Computed values

Compound; Symmetry; Functional; Computed energy gap [eV]; experiment
MoO3; R3c; HSE; 3.82; MoO3 (Pnma): band gap = 2.9 eV
ordered In0.75Ga0.25N; I-42m; HSE; 0.93; -
K2Ag; I4/mcm; r²SCAN; 0.00; -
CuGeSiBAs4; I-4; HSE; 0.39; -
WO3; Aem2; HSE; 3.32; WO3 (monoclinic I (γ-WO3), P21/c): band gap = 2.71 eV (powder, quasi-cubic crystals, mixed {002}, {200}, {020} facets)
CuAlAs2; P-42_1m; r2SCANh; 1.02; -
SrSi2O5; Pnma; HSE; 6.61; -
Ca2Ga2O5; Pbca; HSE; 4.91; -